DFT results

MoTiN2O2 (C2/m)
functional: GLLB-SC
remark: doubtful
hole mass (harmonic mean over directions): 2.615 m_e

CdGeI4 (Pm), -2.25% uniaxial strain along [010]
functional: TASK
theoretical smallest direct gap: 3.131 eV

GaCu2Co (P4mm), same cell size and shape as CoCu2Al
functional: WC
magnetic moment: 0.06 μB/atom

Na3VAs2Cl2 (Fmm2), at 2 GPa
functional: AM05
theoretical smallest direct gap: 0.327 eV

chalcopyrite SnBeP2
functional: DFT (PBEsol)
formation energy: -0.23 eV/atom

magnesium telluride (P63mc), at p = 4.5 GPa
functional: DFT (PBE)
electron effective mass: 0.18 m_e

Al3Ga3N5P (P3m1), uniaxial [1-100] strain of +1%, laterally clamped
functional: DFT (PBE)
density of states within about 0.4 eV of the Fermi level: 0.051 states/eV per atom
energy relative to the unstrained cell: 1.002 meV/atom
uniaxial stress, positive in tension: 2.676 GPa

ordered In0.5Al1.5O3 (R-3), same cell size and shape as InGa3O6
functional: mBJ
theoretical band gap: 4.73 eV